Calculated properties

Compound	Space group	Case	Functional	Remark	Result
monoclinic Ga2O3	-	beryllium substitutional on gallium neighboring a chlorine substitutional on oxygen, in its lowest form at each charge	hybrid DFT (HSE06)	the spin is unsure; the supercell may bias an open shell's anisotropy; a charge isn't stable at this strain; not checked against measurements	thermodynamic transition level ε(+2/+1) relative to the valence band maximum under -2% biaxial strain in the (001) plane 0.556 eV
the reaction Rh(CH2CHCH2)3* → Rh(CH2CHCH2)2(CH2CHCH)* + H* on Rh(111) precovered with 7.6 CO per nm²	-	1.57 nm² cell	harmonic transition-state theory on rev-vdW-DF2	this method missed its lab check on clean surfaces' barriers; any barrier to entering the layer is left out; may be too fast, as any rise to the separated fragments isn't counted	log10 of the reactive uptake coefficient at 300 °C, excluding site blocking by the layer 0.0
hydroxylated α-Al2O3(0001), with 15.3 bridging OH per nm²	-	reaction O-AlMeCl* + O3 → O-AlCl(CH2-OOOH)* (oxidant's insertion; following O-H* + AlMe2Cl → O-AlMeCl* + CH4; the grafted Al is bonded to one O and two OH of the surface), 1.37 nm² cell	RPBE//r²SCAN+rVV10	not checked against measurements	adsorption energy before reaction (negative if bound) 0.11 eV; reaction energy with the separated reactants as the zero of energy, to the product -1.35 eV
surface reaction SiF(CH3)2_ads → SiFCH3_ads + CH3_ads over Pt(111)	-	-	optB88-vdW//rev-vdW-DF2	the same calculation in rev-vdW-DF2 missed its lab check	activation energy (E_a) relative to the adsorbed reactant state 0.53 eV
N at the O site near the SiO2-on-Al0.25Ga0.75N polar-face interfaces	-	2.5 Å into the amorphous SiO2 from interface 2, the N face, (000-1), of Al0.25Ga0.75N against SiO2, at a site bonded to 2 Si	hybrid DFT (HSE06)	one site in one model; this method missed its lab check	A_iso(14N) of the atom with the highest spin population, q = +2 42.5 MHz
amorphous indium gallium zinc oxide with an atomic ratio of In:Ga:Zn = 3:1:1	-	Ga atom (bonded to 5 O; 3.74 Å from the defect) at an O vacancy with one H 3.6 Å away (charge -1; as H on metal; the missing O was bonded to 3 In; the metals nearest to the vacant site are Ga at 1.7 Å, In at 1.7 Å, In at 2.3 Å, In at 3.1 Å and In at 3.1 Å)	DFT (r2SCAN)	not checked against measurements; a learned potential made the glass; it may ionize in a larger cell; metals trap two of the electrons, and in HSE06 such forms are almost never as stable as charge +1; without the cell's charged background, about 0.2 eV higher per unit of positive charge; with the core hole its sign may differ	initial-state Ga 1s core-level shift (CLS) from the mean Ga binding energy in the defect-free film -0.18 eV; Ga 1s binding energy shift in the initial-state approximation, relative to the same atom without the defect -0.01 eV
Ge(100)-(2×1), with one H on each dimer atom, after replacing 4.7 H per nm² by Br	-	1.28 nm² cell	rev-vdW-DF2//r²SCAN+rVV10	r2SCAN+rVV10 missed its lab check on level shifts	vacuum-level shift ΔE_vac from the unmodified surface, with the slab-interior potential as reference 1.02 eV
fluorinated (-111) face of monoclinic-phase HfO2 carrying 18.3 fluorine atoms per square nanometer	-	Si atom (bonded to O and 3 C) of intact adsorbed SiMe3(OMe), coverage 0.76 per nm²	r²SCAN+rVV10	the surface is metastable, as it has a lower form; a bond of the surface opens	Si–O bond length 1.78 Å; d_min(Si–C) 1.84 Å; d_max(Si–C) 1.86 Å; z coordinate relative to the highest non-hydrogen atom of the slab without adsorbate 2.4 Å
added Mo atom in a-MgSiO3	-	charge +3, mean over cells' lowest sites	DFT (r2SCAN)	this method missed its lab check; a learned potential made the glass	distance from Mo to its nearest neighbor 2.04 Å
amorphous InGaO_x (In/Ga = 1/2)	-	O atom (bonded to 3 In at 2.10 to 2.13 Å), defect-free, quenched sample 6	DFT (r2SCAN)	such values missed their lab check; a learned potential made the glass	¹⁷O NMR quadrupolar coupling parameter C_Q 4.50 MHz; electric field gradient asymmetry parameter 0.24
diamond-cubic Ge (Fd-3m) with 3.12% of its atoms replaced by Zn (1.4×10²¹ cm⁻³)	-	periodic array of neutral dopants, at the undoped r2SCAN lattice, no spin-orbit coupling, conduction band edge taken at L	DFT (r2SCAN)	not checked against measurements	Γ-valley energy relative to the conduction band minimum in the undoped host -0.061 eV; Γ-valley energy relative to the conduction band edge (doped minus undoped) 0.038 eV; energy of the Δ valley (0.81 of the way from Γ to X) above the conduction band minimum in the undoped host 0.346 eV; doped-minus-undoped energy of the conduction valley at fraction 0.81 along Γ–X, each referenced to its own band edge -0.025 eV
amorphous indium gallium zinc oxide with an atomic ratio of In:Ga:Zn = 3:2:1	-	102 O atoms, defect-free, quenched sample 7	DFT (r2SCAN)	not checked against measurements; a learned potential made the glass	average initial-state chemical shift in O 1s binding energy for the 5 atoms coordinated to 2 Ga and 1 Zn, with respect to the mean over all oxygen atoms 0.12 eV; average initial-state chemical shift in O 1s binding energy for the 20 atoms coordinated to 2 In and 1 Ga, with respect to the mean over all oxygen atoms -0.21 eV; average initial-state chemical shift in O 1s binding energy for the 8 atoms coordinated to 2 In and 2 Ga, with respect to the mean over all oxygen atoms 0.24 eV; average initial-state O 1s binding energy shift of the 10 atoms coordinated by 2 In, 1 Ga and 1 Zn relative to the overall O average 0.16 eV; average initial-state chemical shift in O 1s binding energy for the 3 atoms coordinated to 2 In and 1 Zn, with respect to the mean over all oxygen atoms -0.16 eV; average initial-state chemical shift in O 1s binding energy for the 3 atoms coordinated to 2 In and 2 Zn, with respect to the mean over all oxygen atoms 0.02 eV
5-atom Zn cluster on β-Si3N4(10-10) with 4.5 NH2 and 4.5 NH per nm²	-	unreacted with the surface	r²SCAN+rVV10	this method missed its lab check; the flat form isn't level	energy of the heaped or upright form relative to the flat-lying form -1.25 eV
H2 adsorbed on Al-terminated γ-TiAl(110) precovered with 7.3 I per nm²	-	1.37 nm² cell	rev-vdW-DF2	the surface itself rearranges; the layer rearranges into a lower form than its reference; an adsorbed state may be short-lived; the search may have missed a lower arrangement of the layer; may include a further rebuilding of the surface	d(H–H) in the adsorbate 0.75 Å
amorphous InGaO_x (In/Ga = 3/1)	-	O atom (bonded to 3 In; 2.84 Å from the defect) at interstitial H (charge -1; as H on metal; nearest metals In at 1.8 Å, In at 1.9 Å, In at 2.9 Å, In at 3.2 Å and In at 3.3 Å)	LAK on r²SCAN geometries	such values missed their lab check; a learned potential made the glass; usually not the lowest form at this charge	¹⁷O NMR quadrupolar coupling parameter C_Q 6.16 MHz
m-ZrO2	-	niobium substitutional on zirconium neighboring a scandium substitutional on zirconium, charge -1, spin 1/2, about C1 symmetry, nucleus: Nb with 7 O at 1.96 to 2.31 Å, part of the defect and with the most spin	r²SCAN on HSE06 geometries	transition-metal guests' couplings missed their lab check; much of the isotropic part may be the PAW potential's error; the PAW potential put a test molecule's isotropic part far off; the orbital term is left out, and may be large; in a test radical the isotropic part was over 25% off the all-electron value	isotropic hyperfine parameter a(⁹³Nb) -261 MHz
Sc at the Σ13 (510) symmetric tilt boundary with a [001] tilt axis in bcc molybdenum	-	substituting for Mo, 3.95 solute atoms per nm²	DFT (r2SCAN)	-	minimum Sc-Mo internuclear distance 3.04 Å; shortest Sc-Sc contact 3.15 Å; Bader charge q_B of the Sc impurity 1.45 e; normal expansion relative to the clean grain boundary 0.22 Å
adsorbate-free Cu(111)	-	surface Cu atom (bonded to 9 Cu, and to P of the adsorbate; 0.3 Å above the adsorbate-free surface's top heavy atom) beside intact adsorbed P(NMe2)3, coverage 1.14 per nm²	r²SCAN ΔSCF on r²SCAN+rVV10 geometries	its lab check passed, but had no case like this	BE(Cu 2p3/2) relative to the Fermi edge with single-line experimental calibration 932.97 eV; ΔBE(Cu 2p3/2) vs. the substrate peak 0.17 eV; Cu 2p3/2 CLS in the initial-state approximation, relative to the substrate peak 0.32 eV; ΔBE_final(Cu 2p3/2) vs. substrate peak -0.15 eV
Si	Fd-3m	interstitial Ge at the 90° Shockley partial, Burgers vector 1/6⟨112⟩, line along ⟨110⟩, glide plane (111), core structure: glide set, with the double-period reconstruction, one defect per 15.4 Å of line	DFT (r2SCAN)	not checked against measurements	ε(+1/0) − E_VBM,bulk at the core 0.32 eV; ε(0/-1) − E_VBM,bulk at the core 0.51 eV; (+2/0) transition level above the bulk valence band maximum for the defect in bulk material 0.42 eV
wurtzite ZnO	P63mc	Cu on Zn's site next to Ga on Zn's site, charge 0, atom: O with 1 Ga at 1.88 Å and 3 Zn at 2.01 to 2.03 Å, 1.9 Å from the defect	PBEsol ΔSCF on r²SCAN geometries	such values missed their lab check	O 1s core-level shift relative to the perfect crystal 0.57 eV
wurtzite BeO	P63mc	indium substitutional on beryllium neighboring a vacant beryllium site, in the lowest form on its migration path	DFT (r2SCAN)	a rival form or path lies close; not checked against measurements	relaxation volume of the defect with charge -1, electron chemical potential at the VBM 15.7 Å3; V_rel (q = -1, E_F = CBM) 7.8 Å3
gas-phase dissociative ionization e⁻ + SeMe(tBu) → SeMe + tBu⁺ + 2 e⁻	-	-	CCSD(T)//ωB97X-D3(BJ)	not checked against measurements	0 K thermochemical threshold energy 9.35 eV
clean InP(110)	-	reaction H2 → H* + H* (dissociative adsorption), 1.47 nm² cell	r²SCAN+rVV10	this method missed its lab check on barriers	energy barrier measured from the adsorbed state 1.46 eV; ΔE_TS with reactants at infinite separation as reference 1.36 eV; reverse barrier height E_b,rev 1.21 eV; overall energy barrier (largest rise from any state to a later one) 1.46 eV
a parallel bilayer of CdI2-type ZnBr2 on SnSe2 in AbC AbC stacking	-	sites lettered from the bottom, anions in capitals, strained to a common lattice	rev-vdW-DF2 with spin-orbit coupling	not checked against measurements	Γ-point valence band edge referenced to the upper vacuum level -5.872 eV; layer-resolved VBM weight (layer 1, numbered bottom to top) 100 %; layer-resolved VBM weight (layer 2, numbered bottom to top) 0.00 %; E_CBM(M) − E_vac (top side) -5.260 eV; projected weight of the lowest-energy conduction band state on layer 1 from the bottom 97 %; projected weight of the lowest-energy conduction band state on layer 2 from the bottom 3 %